crystal	symmetry	functional	result
Li2 Mg1 Sr2 Tl5	P4/mbm	r2SCAN	volume 26.1 Å³ per atom
Cl6 Na2 Pt1	P2_1/c	r2SCAN	high-frequency dielectric constant ε∞ 3.59